Calculated properties

Crystal  Symmetry  Case  Method  Theoretical widest gap near the Fermi level [eV]  Theoretical gap between filled and empty levels [eV]
Zr2TiGeO8  Cmmm  S substituting for O (next to 1 Ge and 2 Zr), 1 in 32  r2SCAN+D3(BJ)  1.469  1.469
H6AlO4I  C2/c  Ga substituting for Al, 1/4 substitution  HSE06 hybrid DFT  5.347  5.347